{"compound": "tetragonal Ca₂Pt₄GaSi₃", "space_group": "P4̄m2", "system": "neutral antisite Pt on the Si sublattice (5-fold site), 40-atom cell, chemical potentials of the pure elements", "method": "PET-OMAD-S (machine-learned potential)", "E_form [eV]": 1.52}
{"compound": "Mg4SnSiO8", "space_group": "C2/m", "system": "neutral Si interstitial, 28-atom cell, from the pure elements", "method": "MACE-MPA-0+D3(BJ) (machine-learned potential)", "E_form [eV]": 3.48}
{"compound": "HfSnPtSe₆", "system": "neutral antisite Se on the Pt sublattice in a sheet, 36-atom cell, chemical potentials of the pure elements", "method": "HSE06", "E_form [eV]": 2.29}
{"compound": "Nb4VN5", "space_group": "P-6m2", "system": "neutral H interstitial, 40-atom cell, from the pure elements", "method": "HSE06", "remark": "doubtful: it includes the strain energy of another functional's geometry", "E_form [eV]": 0.83}
{"compound": "FrKCl2", "space_group": "R-3m", "system": "neutral Li interstitial, 28-atom cell, from the pure elements", "method": "HSE06", "remark": "doubtful: it includes the strain energy of another functional's geometry", "E_form [eV]": 1.69}
{"compound": "rhombohedral KNaSn₂Cl₆", "space_group": "R3", "system": "neutral K vacancy defect, 40-atom cell, chemical potentials of the pure elements", "method": "GGA-PBEsol", "remark": "doubtful", "E_form [eV]": 3.58}
{"compound": "orthorhombic InGa₄AlP₆", "space_group": "Pmm2", "system": "neutral P vacancy defect (site 1 of 6), 24-atom cell, chemical potentials of the pure elements", "method": "LDA", "remark": "doubtful: it includes the strain energy of another functional's geometry", "E_form [eV]": 3.31}
{"compound": "Sc6Rh5Ge", "space_group": "Immm", "system": "neutral Ge-on-Rh antisite (site 3 of 3), 24-atom cell, from the pure elements", "method": "HSE06", "remark": "doubtful: it includes the strain energy of another functional's geometry", "E_form [eV]": 1.25}
{"compound": "monoclinic Ga₄AlAsSb₄", "space_group": "Cm", "system": "neutral antisite Sb on the Ga sublattice (site 2 of 4), 30-atom cell, chemical potentials of the pure elements", "method": "LAK", "remark": "doubtful: it includes the strain energy of another functional's geometry", "E_form [eV]": 2.57}
{"compound": "hexagonal ZrPdAs", "space_group": "P6₃/mmc", "system": "neutral Zr vacancy defect (site 1 of 2), 36-atom cell, chemical potentials of the pure elements", "method": "rMS-RPBEl", "remark": "doubtful: it includes the strain energy of another functional's geometry", "E_form [eV]": 2.53}
{"compound": "monoclinic Sr₂CaNbO₆", "space_group": "P2₁/c", "system": "neutral Nb vacancy defect, 40-atom cell, chemical potentials of the pure elements", "method": "HSE06", "remark": "doubtful: it includes the strain energy of another functional's geometry", "E_form [eV]": 8.93}
{"compound": "monoclinic Zr₂Sn₃Se₁₀", "space_group": "C2/m", "system": "neutral Sn vacancy defect (site 2 of 2), 30-atom cell, chemical potentials of the pure elements", "method": "rVV10", "remark": "doubtful: it relaxed to a cell whose proportions differ from the given one's by over 8%", "E_form [eV]": 2.42}
{"compound": "HfMoN", "space_group": "P3m1", "system": "neutral Hf vacancy, 27-atom cell, from the pure elements", "method": "r²SCAN", "E_form [eV]": 3.53}
{"compound": "Y3Te2S2", "space_group": "P-1", "system": "neutral Y vacancy (next to 3 S and 3 Te), 35-atom cell, from the pure elements", "method": "r²SCAN", "E_form [eV]": 2.99}
{"compound": "trigonal SnGe₃", "space_group": "P3m1", "system": "neutral antisite Sn on the Ge sublattice (site 5 of 6), Sn-rich limit, 32-atom supercell", "method": "rev-vdW-DF2", "E_form [eV]": 0.15}
{"compound": "orthorhombic Zr₅Ti₃N₈", "space_group": "Cmm2", "system": "neutral Zr vacancy defect (site 4 of 4), 32-atom cell, chemical potentials of the pure elements", "method": "r2SCAN+D3(BJ)-ATM", "E_form [eV]": 2.86}